First-principles data

| Formula | Symmetry | Case | Functional | Remark | Result |
|---|---|---|---|---|---|
| chalcopyrite CuBS₂ | - | +0.8% isotropic strain within the (100) plane | r²SCAN | - | energy relative to the unstrained cell 0.991 meV/atom; mean in-plane stress, positive in tension 1.493 GPa |
| CaAg2GeS4 | I-42m | -1.5% uniaxial strain along [001] | r²SCAN | - | energy relative to the unstrained cell 0.921 meV/atom; uniaxial stress, positive in tension -0.844 GPa |
| Ti₇CoCu₈ | Pmm2 | -1.5% [001] uniaxial strain | EAM (force field) | - | energy relative to the unstrained cell 0.312 meV/atom; uniaxial stress, positive in tension -0.446 GPa |
| YCr₂Si₂ | I4/mmm | -1% isotropic strain within the (001) plane | PET-OMat-S (machine-learned potential) | - | energy relative to the unstrained cell 1.099 meV/atom; mean in-plane stress, positive in tension -1.111 GPa |
| Li₂TlAsS₄ | I4̄2m | +1% isotropic strain within the (100) plane | PET-OMat-S (machine-learned potential) | - | energy relative to the unstrained cell 0.535 meV/atom; mean in-plane stress, positive in tension 0.354 GPa |
| FeNb₂S₆ | Cm | -1.6% [010] uniaxial strain | rVV10 | - | energy relative to the unstrained cell 2.071 meV/atom; uniaxial stress, positive in tension -2.233 GPa |
| Ru₃PtNiAl₅ | P4mm | +4.5% shear, axes [001] and [100] | MACE-MPA-0 (machine-learned potential) | - | energy relative to the unstrained cell 8.477 meV/atom; shear stress 4.479 GPa |
| Si4Ge3Sn | Pmm2 | +3% biaxial strain in the (010) plane | SevenNet-l3i5 (machine-learned potential) | - | energy relative to the unstrained cell 14.44 meV/atom; mean in-plane stress, positive in tension 3.185 GPa |
| C₆H₈N₁₀O₁₀ | P1̄ | biaxially strained by +1% in the (001) plane, cell otherwise fixed | PET-OMAD-S+D3(BJ) (machine-learned potential) | - | energy relative to the unstrained cell 0.378 meV/atom; mean in-plane stress, positive in tension 0.607 GPa |
| LiCuZnHfS₄ | P222 | -2% [010] uniaxial strain | PET-MAD-S 1.6 (machine-learned potential) | - | energy relative to the unstrained cell 0.847 meV/atom; uniaxial stress, positive in tension -0.655 GPa |
| Cu₄AgAl₅ | P4/mmm | -1.2% [110] uniaxial strain | r²SCAN | doubtful: the k-mesh, or the interpolation on it, may be too coarse | energy relative to the unstrained cell 0.563 meV/atom; uniaxial stress, positive in tension -1.235 GPa |
| LuSe₂ | Pmmn | +3% [100] uniaxial strain | PET-OMat-S (machine-learned potential) | doubtful: the cells may differ in a second way, such as a distortion that only some of them made, so their differences needn't come from the stated change | energy relative to the unstrained cell -6.900 meV/atom; uniaxial stress, positive in tension 2.067 GPa |
| Co4Al3Si | R3 | +5.4% shear strain between [1-100] and [0001] | PET-OMat-S (machine-learned potential) | - | energy relative to the unstrained cell 8.951 meV/atom; shear stress 4.544 GPa |
| L12 Ni₃Sn | Pm3̄m | -0.5% isotropic strain within the (001) plane | SevenNet-l3i5 (machine-learned potential) | - | energy relative to the unstrained cell 0.386 meV/atom; mean in-plane stress, positive in tension -0.960 GPa |
| YAuSnS₃ | Cmcm | biaxially strained by +1.5% in the (001) plane, cell otherwise fixed | PET-MAD-S 1.6+D3(BJ) (machine-learned potential) | - | energy relative to the unstrained cell 3.416 meV/atom; mean in-plane stress, positive in tension 1.461 GPa |
| L12 FePt₃ | - | -0.8% isotropic strain within the (001) plane | MEAM (force field) | not the ground state | energy relative to the unstrained cell 1.383 meV/atom; mean in-plane stress, positive in tension -1.998 GPa |